Simulation summary

1. TiAlC2 (P4/mmm): r²SCAN-L ΔHf -0.21 eV atom⁻¹
2. Sb3GaP4 (#156): HSE06 ΔHf 0.07 eV atom⁻¹
3. MgTi2Zr (#99): LDA ΔHf 0.03 eV atom⁻¹
4. GaAlBi2 (R3m): SCAN (remark: doubtful: it includes the strain energy of another functional's geometry) ΔHf 0.01 eV atom⁻¹
5. Fe7Al2 (P-3m1): HSE06 ΔHf -0.14 eV atom⁻¹
6. ZrTiZn10 (#12): HSE06 ΔHf -0.13 eV atom⁻¹
7. WVC2 (#157): HSE06 ΔHf 0.04 eV atom⁻¹
8. CsNa2YCl6 (#146): r²SCAN+D3(BJ)-ATM ΔHf -2.41 eV atom⁻¹
9. VInO3 (#148): r²SCAN ΔHf -2.19 eV atom⁻¹
10. K2InGaH4 (Amm2): LDA ΔHf -0.28 eV atom⁻¹
11. WMoPt2 (#139): PBEsol ΔHf -0.26 eV atom⁻¹
12. Cu5AuGa2 (#139): RPA@r²SCAN ΔHf -0.09 eV atom⁻¹
13. CdHgZn2S4 (#111): vdW-DF2 ΔHf -0.67 eV atom⁻¹
14. K2ZrWO6 (#225): r²SCAN ΔHf -2.80 eV atom⁻¹
15. RbTl2TaO4 (#8): N12 ΔHf -1.80 eV atom⁻¹
16. BaSrZnO2Br2 (Cm): MACE-MPA-0 (machine-learned potential) ΔHf -2.29 eV atom⁻¹
17. Ca2AgInS4 (#8): LDA (remark: doubtful: it includes the strain energy of another functional's geometry) ΔHf -1.24 eV atom⁻¹
18. Sb2GeO5 (#36): r²SCAN+D3(BJ) (remark: doubtful: it includes the strain energy of another functional's geometry) ΔHf -1.53 eV atom⁻¹
19. CuPd3Ni4 (#166): MACE-MPA-0 (machine-learned potential) ΔHf 0.06 eV atom⁻¹
20. PbGeS2 (R-3m): RPA@r²SCAN ΔHf -0.40 eV atom⁻¹
21. Pt4AgTiCu4 (#47): MS-PBEl (remark: doubtful: it includes the strain energy of another functional's geometry) ΔHf -0.35 eV atom⁻¹
22. Zr3NbGa2N2 (#156): BEEF-vdW ΔHf -1.00 eV atom⁻¹
23. MgIn2Se4 (#82): PET-MAD-S 1.6 (machine-learned potential) ΔHf -0.93 eV atom⁻¹
24. Mg2BeHgZn2Te6 (#5): optPBE-vdW ΔHf -0.53 eV atom⁻¹
25. LaAu2Ag2 (#139): WC ΔHf -0.38 eV atom⁻¹
26. Ba3MgO (#221): r²SCAN ΔHf -1.12 eV atom⁻¹
27. Ti2Mo2S5Se3 (#156): r²SCAN+D3(BJ) ΔHf -1.12 eV atom⁻¹
28. YInH6 (#166): GAM ΔHf 0.36 eV atom⁻¹
29. Ruddlesden–Popper Cs2PbCl2I2: PBEsol ΔHf -1.53 eV atom⁻¹
30. Cs2KOBr (#123): r²SCAN ΔHf -1.50 eV atom⁻¹
31. Ba2GeS2Se2 (#11): r²SCAN ΔHf -1.68 eV atom⁻¹
32. Fe4Ag5 (#139): r²SCAN ΔHf 0.27 eV atom⁻¹